r2SCAN+rVV10 with HSE06 band edges run on CdGa4Sb4Se (R3m), H_i defect finished: (+/−) transition level above the valence band = 0.32 eV, (+/−) transition level below the conduction band = 0.48 eV
r2SCAN+U run on Y0.5Ca0.5TiO3 (Pnma), substitutionally disordered alloy finished: formation enthalpy = -3.5 eV atom⁻¹
DFT-r2SCAN run on orthorhombic calcium metastannate finished: energy above the ground-state hull = 0.0 meV per atom, cohesive energy per atom = 5.27 eV atom⁻¹, calculated density = 5.55 g/cm3, ΔHf (incl. SOC) = -2.495 eV atom⁻¹ [experimental value: density 5.572 g/cm³ (perovskite type, X-ray cell volume)]
r2SCAN+rVV10 run on HfSnBr6 (P-31c) finished: layer thickness d (between outermost atomic centres) = 3.05 Å, strain ε of the layer when freed from the bulk = 0.2 %, center-to-center distance between adjacent layers in the bulk = 6.12 Å, shortest interlayer contact = 3.74 Å
DD-RSH-CAM run on Cu2MoSe4 (P-42m), Se_i defect finished: (+/0) donor level above the valence band = 0.63 eV, (+/0) donor level below the conduction band = 0.99 eV
DFT-r2SCAN run on YPd3S4 (Pm-3n), (110)-oriented surface, a half-occupied layer of PdS2 termination above Pd finished: shift of the outer Pd atoms toward the vacuum, relative to the slab midplane = -0.29 Å, shift of the outer S atoms toward the vacuum, relative to the slab midplane = -0.17 Å
DFT-HSE06 run on Cu3N (Pm-3m), Si on N's site finished: (+/0) donor level above the valence band = 0.85 eV, (+/0) donor level below the conduction band = 0.02 eV
DFT-r2SCAN run on FeCo3 (Fm-3m), (110)-oriented surface, FeCo3 termination above FeCo3 finished: shift of the outer Fe atoms toward the vacuum, relative to the slab midplane = 0.04 Å, shift of the outer Co atoms toward the vacuum, relative to the slab midplane = -0.05 Å
r2SCAN with HSE06 band edges run on dipotassium tetrathionate (KS2O3) (Cc), H_i defect finished: (+/0) donor level above the valence band = 2.29 eV, (+/0) donor level below the conduction band = 2.82 eV, (0/−) acceptor level above the valence band = 2.60 eV, (0/−) acceptor level below the conduction band = 2.51 eV
DFT-r2SCAN run on Ba3Al2N4 (Pnna), neutral v_N defect, site 8e at 0.04 0.1 0.67, N-rich finished: formation energy = 3.4 eV
r2SCAN+rVV10 run on Y2PTe (P63/mmc), (0001) surface, ending in half a plane of Te over Y finished: workfunction = 4.7 eV
r2SCAN+rVV10 run on Ba3ThSe5S2 (Imm2) finished: computed E_gap = 1.8 eV
DFT-r2SCAN run on Ba2NF (R-3m), (10-14) surface, ending in Ba over NF finished: isotropic part of the surface stress tensor (positive for tension) = 1.0 N/m
DFT-r2SCAN run on Ti7P4 (C2/m), (20-1)-oriented surface, a half-occupied layer of Ti termination above P finished: workfunction = 3.6 eV
r2SCAN with HSE06 band edges run on zinc selenite (ZnSeO3) (Pnma), Co_Zn defect, in the growth that favours it most finished: defect formation energy at mid-gap = 0.46 eV
DFT-r2SCAN run on vanadium(II) sulfide (VS) (P63/mmc), (11-20)-oriented surface, S termination above V finished: shift of the outer S atoms toward the vacuum, relative to the slab midplane = 0.07 Å
r2SCAN with HSE06 band edges run on ZnP2S6 (C2/c), S_i defect (remark: further charges may be stable) finished: (0/−) acceptor level above the valence band = 2.27 eV, (0/−) acceptor level below the conduction band = 0.78 eV, (−/2−) double acceptor level above the valence band = 2.92 eV, (−/2−) double acceptor level below the conduction band = 0.13 eV
r2SCAN on a learned potential's paths run on strontium lutetium oxide (SrLu2O4) (Cmcm), oxygen hopping between interstitial positions, ion charge: -2, path: the easiest finished: activation barrier for hopping = 0.34 eV
DFT-r2SCAN run on tetragonal Cr5Si3, dilute Ir dopant (remark: it replaces Cr; with a chemical potential of -0.1 eV for the replaced atom) finished: ΔH_sol (elemental solute reference) = -0.65 eV
DFT-r2SCAN run on antiperovskite Mn3PtN, (110)-oriented surface, 2 Mn termination above MnPtN finished: workfunction = 3.5 eV
DFT-r2SCAN run on FeRuO4 (P21/c), (001) surface, ending in O over O and FeRu, from the bulk band edges finished: conduction band minimum below the vacuum level = 5.8 eV
r2SCAN with HSE06 band edges run on Ruddlesden-Popper distrontium stannate (I4/mmm), H_i defect, in the growth that favours it most finished: defect formation energy at mid-gap = 0.49 eV
r2SCAN+rVV10 with HSE06 band edges run on CsPrS2 (R-3m), Ba on Cs's site, in the growth that favours it most (remark: further charges may be stable) finished: formation energy in the +1 charge state with the Fermi level at the valence band maximum = -2.05 eV, formation energy in the 0 charge state with the Fermi level at the valence band maximum = 0.91 eV
DFT-r2SCAN run on Y2MgFeC (P4/mmm), (001)-oriented surface, Y2C termination above MgFe finished: workfunction = 2.9 eV
r2SCAN+rVV10 run on SrP15 (P-1), (1-10) surface, ending in half a plane of Sr over P finished: shift of the outer Sr atoms toward the vacuum, relative to the slab midplane = -0.48 Å
DFT-HSE06 run on La1.792Lu0.208O3 (Ia-3), substitutionally disordered alloy finished: computed E_gap = 4.9 eV
r2SCAN+rVV10 run on CdSb2 (Pna21), (010) surface, ending in Cd over Sb and Sb finished: isotropic part of the surface stress tensor (positive for tension) = 0.2 N/m
r2SCAN with HSE06 band edges run on P4ON6 (Pnnm), O vacancy (remark: further charges may be stable) finished: E_ZPL (hole capture, initial charge -1) = 4.09 eV, lattice reorganization energy λ (h⁺ capture, initial q = -1) = 1.20 eV, average phonon energy for hole capture in charge state -1 = 75 meV, crossing-point barrier for nonradiative multiphonon hole capture by the center in charge state -1 = 1.74 eV, PL band maximum ħω_max for radiative capture of a VBM hole in charge state -1 = 2.89 eV, free-to-bound emission linewidth at room temperature (hole capture in charge state -1) = 0.74 eV
DFT-r2SCAN run on hexagonal La2O3 (P-3m1), Hf on La's site next to a vacancy of O finished: complex binding energy (positive = bound) for (Hf_La–v_O)³⁺ from Hf_La⁺ + v_O²⁺ = 0.66 eV, complex binding energy (positive = bound) for (Hf_La–v_O)²⁺ from Hf_La⁺ + v_O⁺ = 0.41 eV, complex binding energy (positive = bound) for (Hf_La–v_O)⁺ from Hf_La⁺ + v_O⁰ = 0.28 eV
DFT-r2SCAN run on SrAg4Sb2 (R-3m), neutral v_Sb defect, Sb-rich (remark: ends as Ag on Sb's site beside a vacancy of Ag) finished: defect formation energy without geometry optimisation = 2.07 eV, net moment change = 0.0 μ_B
r2SCAN with HSE06 band edges run on AlSiO3 (P-31m), v_Si defect, in the growth that favours it most finished: formation energy in the +2 charge state with the Fermi level at the valence band maximum = 9.07 eV, formation energy in the +1 charge state with the Fermi level at the valence band maximum = 8.49 eV, formation energy in the 0 charge state with the Fermi level at the valence band maximum = 9.71 eV
r2SCAN+rVV10 run on Sb3Se4 (C2/m), (001)-oriented surface, Se termination above Sb finished: surface energy per unit area = 0.1 J/m^2